{"formula": "ZrCl4 adsorbed on amorphous Si3N4 with 4.3 NH2 and 4.3 NH per nm²", "case": "coverage 0.86 per nm², intact", "xc": "r²SCAN+rVV10", "remark": "one small patch, and a learned potential made the glass; the surface is metastable, as it has a lower form", "d_min(Zr_ads-N_surf) [Å]": 2.34, "shortest H···Cl hydrogen-bond distance (surface N-H donor) [Å]": 2.38, "largest Zr-Cl bond length change, adsorbed minus free molecule [Å]": 0.149}
{"formula": "ZrCp(NMe2)3 adsorbed on bare TiN(100)", "case": "non-dissociative adsorption, θ = 0.86 nm⁻²", "xc": "r²SCAN+rVV10", "d_min(Zr_ads-N_surf) [Å]": 2.39, "d_min(N_ads-Ti_surf) [Å]": 2.26, "largest Zr-N bond length change, adsorbed minus free molecule [Å]": 0.266, "largest Zr-C bond length change, adsorbed minus free molecule [Å]": 0.102, "largest C-N bond length change, adsorbed minus free molecule [Å]": 0.025}
{"formula": "Zr(NEtMe)4 adsorbed on bare cubic TaN(100), distorted", "case": "non-dissociative adsorption, θ = 0.65 nm⁻²", "xc": "vdW-DF2", "remark": "the thin slab distorts; the surface is metastable, as it has a lower form", "d_min(Zr_ads-N_surf) [Å]": 2.13}